Simulation summary

| formula | case | theory | remark | result |
|---|---|---|---|---|
| cubic zinc(II) sulfide | Ag–vacancy defect pair (AgZn–VZn), charge -1 | r²SCAN | - | net atomic charge from Bader analysis for one S atom 1.7 Å from the center of the defect -0.46 e; average partial charge from Bader analysis of 2 sulfur atoms 2.9 Å away from the defect center -0.90 e; average partial charge from Bader analysis of 2 sulfur atoms 3.1 Å away from the defect center -0.90 e; average partial charge from Bader analysis of 2 zinc atoms 3.3 Å away from the defect center 0.93 e; net atomic charge from Bader analysis for one S atom 3.3 Å from the center of the defect -0.49 e; net atomic charge from Bader analysis for one S atom 4.1 Å from the center of the defect -0.90 e |
| clean (0001) surface of cobalt | S atom (bonded to 3 Co of the surface) of reacted COS (split into CO (on Co) and S (on Co)), coverage 1.19 per nm² | r2SCAN on r2SCAN+rVV10 geometries | other products may be lower | ground-state Bader charge of S -0.59 e; QTAIM charge of S in the presence of the core hole, including the hole's charge -0.52 e; Bader electrons gained by the adsorbate upon core-hole creation (overestimates the charge transfer) 0.94 |
| bare monoclinic HfO2(-111) | S atom (bonded to H and C, and to Hf of the surface; donating an H bond to O) of intact adsorbed MeSH, coverage 0.76 per nm² | r2SCAN on r2SCAN+rVV10 geometries | at best metastable, as a reacted form is lower | ground-state Bader charge of S -0.17 e; QTAIM charge of S in the presence of the core hole, including the hole's charge -0.12 e; Bader electrons gained by the adsorbate upon core-hole creation (overestimates the charge transfer) 0.24 |
| 2H-molybdenum(IV) sulfide | substitutional Ti impurity at the Mo site (TiMo), 2H polytype, at the measured lattice, charge 0, atom: S with 2 Mo at 2.39 Å and 1 Ti at 2.40 Å, 2.4 Å from the defect | r²SCAN | - | ground-state Bader charge of S -0.71 e |